Computed values

crystal & case & method & shortest Ta–Te separation, defect charge +3 [Å] & off-center distance of the Ta dopant, charge state +3 [Å] & shortest Ta–Te separation, defect charge +2 [Å] & off-center distance of the Ta dopant, charge state +2 [Å] \\
\hline
CdTe (cadmium telluride) & Ta atom occupying a Cd lattice site (TaCd) & DFT-HSE06 & 2.60 & 0.05 & 2.68 & 0.04 \\